DFT results

| formula | space group | system | functional | average DOS within approximately ±0.2 eV of the Fermi level [states/eV per atom] | ΔE vs. the undeformed cell [meV/atom] | avg. in-plane stress (+ = tension) [GPa] |
|---|---|---|---|---|---|---|
| V2MoGe2 | P4/mbm | +1% biaxial strain in the (110) plane | HSEsol | 0.530 | 3.239 | 3.629 |